Simulation summary

As2 Be1 Ge1 (space group R3m), (11-20)-oriented surface, 5.7 Å thin film
functional: LDA
N(E) within ~0.2 eV of EF: 0.256 states/eV per atom

Al3 As4 In2 Sb1 (space group R3m), (11-20)-oriented surface, 4.2 Å thin film
functional: LDA
remark: doubtful: it includes the strain energy of another functional's geometry
γ_surf: 0.63 J/m2

Br4 Cd3 F2 (space group I4/mmm)
functional: PBEsol
average high-frequency dielectric constant: 3.370
static refractive index n(0) averaged over directions: 1.836

Hf3 S1 Se5 (space group P31m)
functional: MS2
hole eff. mass (directional harmonic avg.): 0.440 m_e

scheelite-type calcium molybdate
functional: PBE
a-axis length: 5.284 Å
unit cell dimension c: 11.57 Å
mass density: 4.111 g cm⁻³
avg. NN distance rNN: 1.902 Å
shortest interatomic distance: 1.788 Å
experimental value: a = 5.226, c = 11.43 Å (scheelite, 298 K, X-ray diffraction), density = 4.26 g/cm³ (powellite)

Y2Si3N4O3 melilite, (100)-oriented surface, 7.6 Å thin film
functional: PBE
remark: doubtful: it includes the strain energy of another functional's geometry
γ_surf: 2.41 J/m2

Ge1 Hf2 O8 Si1 (space group I-4)
functional: RPBE
computed maximum gap around the Fermi energy: 4.646 eV
computed E_gap (HOMO-LUMO): 4.646 eV

Mo1 S4 V1 (space group P-6m2), Fe-for-vanadium substitution (Fe_{V}), substituted fraction x = 1/4
functional: LDA
remark: doubtful: it includes the strain energy of another functional's geometry
ΔE_sub: 1.08 eV